## hexagonal WC in P6̄m2, #187, Zr incorporated on the W sublattice (Zr_W), on 1 of 18 sublattice sites
DFT-HSE06 results
substitution energy E_sub: 1.40 eV

## orthorhombic Pd₁₃Ag₃ in Amm2, #38, Cu incorporated on the Pd sublattice (Cu_Pd) (site 5 of 7), on 1 of 26 sublattice sites
r2SCAN+D3(BJ)-ATM results
remark: doubtful: it includes the strain energy of another functional's geometry
substitution energy E_sub: -0.06 eV

## triclinic GaB₅P₆ in P1, #1, Ge incorporated on the B sublattice (Ge_B) (site 3 of 5), on 1 of 10 sublattice sites
DFT-r2SCAN results
substitution energy E_sub: 2.34 eV

## orthorhombic ZrTaMo₂S₈ in Pmm2, #25, Bi incorporated on the Mo sublattice (Bi_Mo) (site 1 of 2), on 1 of 4 sublattice sites
r2SCAN+D3(BJ) results
substitution energy E_sub: 3.87 eV